At the DFT-HSE06 level, the ordered ZrIn0.5Al0.5 (100) surface (I4/mmm) (4.3 Å thick film) shows a calculated band gap of 0.00 eV.